InAu2Sb (indium gold antimonide) [No. 166]; WC; heat of formation -0.08 eV atom⁻¹
CsRbAgSb (cesium rubidium silver antimonide) [No. 40]; PET-OMAD-S (machine-learned potential); heat of formation -0.36 eV atom⁻¹
intermetallic MgTiRuIr [No. 216]; r2SCAN+rVV10; heat of formation -0.63 eV atom⁻¹
SrGaAlTeSe3 [No. 39]; DFT-PBEsol; heat of formation -1.04 eV atom⁻¹
BaAgBiSeS2 [Pm]; DFT-r2SCAN; heat of formation -1.04 eV atom⁻¹
PtSi2 (platinum silicide) [No. 225]; PET-OMat-S (machine-learned potential); heat of formation -0.42 eV atom⁻¹
infinite-layer SrCuO2 [P4/mmm]; RPA@r2SCAN; heat of formation -1.91 eV atom⁻¹
intermetallic SrNiAgZn2 [No. 63]; DFT-PBEsol; heat of formation -0.15 eV atom⁻¹
Ba2IrH5 (barium iridium hydride) [No. 107]; PET-OMAD-S (machine-learned potential); heat of formation -0.59 eV atom⁻¹
SrAgP (strontium silver phosphide) [No. 187]; SevenNet-0 (machine-learned potential); heat of formation -0.75 eV atom⁻¹
ordered W0.75Mo0.25 [No. 25]; DFT-HSE06; heat of formation 0.14 eV atom⁻¹
Cs4Cu3AgPo4 [No. 121]; DFT-PBEsol; heat of formation -0.35 eV atom⁻¹
Ra2Be4AsP3 [Amm2]; DFT-PBEsol; heat of formation -0.66 eV atom⁻¹
intermetallic LaIrZn [No. 187]; OFR2; heat of formation -0.59 eV atom⁻¹
Cd2ZnO3 [Cc]; SevenNet-0 (machine-learned potential); heat of formation -1.17 eV atom⁻¹
BeGa2Te3Se [No. 1]; DFT-HSE06; heat of formation -0.52 eV atom⁻¹
Be2Zn2TeSe3 [No. 5]; SCAN (remark: doubtful: it includes the strain energy of another functional's geometry); heat of formation -0.74 eV atom⁻¹
intermetallic Pd5Pt [No. 65]; SevenNet-0 (machine-learned potential); heat of formation -0.01 eV atom⁻¹
NbC (niobium carbide) [No. 187]; DFT (LDA); heat of formation -0.22 eV atom⁻¹ [expt.: NbC (Fm-3m): formation enthalpy -138.9 kJ/mol (298 K)]
intermetallic Mo2Cr3Fe [No. 166]; OFR2; heat of formation 0.10 eV atom⁻¹
LaTi2Ge4 (lanthanum titanium germanide) [No. 139]; SOGGA; heat of formation -0.61 eV atom⁻¹
intermetallic Ti2PdAgAl2 [No. 187]; DFT-PBEsol; heat of formation -0.44 eV atom⁻¹
Zr2AgCu [P4mm]; rVV10 (remark: doubtful: it includes the strain energy of another functional's geometry); heat of formation -0.12 eV atom⁻¹
TaPt [P4/nmm]; PET-OMAD-S (machine-learned potential); heat of formation -0.62 eV atom⁻¹
CaGa2Sb2O7 [No. 155]; PBEsol+D3(BJ) (remark: doubtful: it includes the strain energy of another functional's geometry); heat of formation -1.92 eV atom⁻¹
GaAl2P2Sb [I-4m2]; vdW-DF-cx (remark: doubtful: it includes the strain energy of another functional's geometry); heat of formation -0.32 eV atom⁻¹
YAu2Zn3 [P6/mmm]; SevenNet-l3i5 (machine-learned potential); heat of formation -0.50 eV atom⁻¹
Sr2RuAlO6 [Fm-3m]; SevenNet-0 (machine-learned potential) (remark: not the ground state); heat of formation -2.32 eV atom⁻¹
Ag2LiRhH6 (silver lithium rhodium hydride) [No. 164]; DFT-r2SCAN; heat of formation -0.08 eV atom⁻¹
BaMg2P2 (barium magnesium phosphide) [No. 164]; DFT-PBEsol; heat of formation -0.96 eV atom⁻¹
intermetallic VCo3Al2 [No. 123]; DFT-r2SCAN; heat of formation -0.42 eV atom⁻¹
Sr2PdZnN (strontium palladium zinc nitride) [No. 123]; MS-B86bl; heat of formation -0.29 eV atom⁻¹